Computed values

When zinc at the boron position in cubic AsB (net charge -1 e) is calculated with r²SCAN, the distance between Zn and its 4 nearest As neighbours is 2.27 angstrom and the radial force constant k$_{r}$ between Zn and each of its 4 nearest As neighbours is 10.4 eV/Å². We ran HSE on interstitial zinc in AlAs (net charge +2 e) and found that its distance between Zn and its 4 nearest As neighbours is 2.50 angstrom, its radial force constant k$_{r}$ between Zn and each of its 4 nearest As neighbours is 3.6 eV/Å², its distance between Zn and its 6 nearest Al neighbours is 2.94 angstrom and its radial force constant k$_{r}$ between Zn and each of its 6 nearest Al neighbours is 1.6 eV/Å². When zinc at the indium position in AsIn (net charge -1 e) is calculated with GGA-PBEsol (remark: its small supercell probably lowers the symmetry), the distance between Zn and its 4 nearest As neighbours is 2.48 angstrom.